Calculated properties

* triclinic F1 Mn1 S5 (space group P1, #1): rVV10 (remark: doubtful: a label or description may not fit the structure that was computed) mean atomic volume 20.2 Å3/atom
* Ta3V3RhNi (space group R3): HSE12 mean atomic volume 14.7 Å3/atom